{"formula": "baddeleyite-type HfO2", "case": "Si_{Hf}-Si_{Hf}, charge -1, spin 1/2, about C1 symmetry, nucleus: O with 3 Hf at 2.11 to 2.21 Å, 2.59 Å from the atom with the most spin", "xc": "PBEsol on HSE06 geometries", "remark": "this charge is never the stable one", "isotropic ¹⁷O hyperfine coupling a [MHz]": -35.8, "axial ¹⁷O hyperfine coupling b (A∥ = a + 2b) [MHz]": -6.38, "quadrupole coupling eQVzz/h of ¹⁷O [MHz]": 0.82, "net spin on the atom (in its Voronoi cell) [electrons]": 0.061}